Simulation summary

crystal & space group & case & theory & arithmetic mean of the Voigt and Reuss shear moduli [GPa] & VRH Young's modulus [GPa] & ν_H & v_L (polycrystal) [km/s] & aggregate shear-wave velocity V_S [km/s] & Debye characteristic temperature from elastic data [K] \\
\hline
orthorhombic Ta2Mo3W3 & Pmmn & (2,2) superlattice & EAM (force field) & 117.7 & 306.6 & 0.303 & 5.209 & 2.770 & 363.8 \\
Hf2Ti2PdCu & Cmm2 & 2 + 2 superlattice & MACE-MPA-0 (machine-learned potential) & 39.42 & 106.8 & 0.354 & 4.215 & 2.003 & 258.2 \\